[SCAN+rVV10] cubic In₃GaN₄ (space group P-43m, #215): alloy formation enthalpy from the F-43m parent compounds GaN and InN = 32.44 meV per atom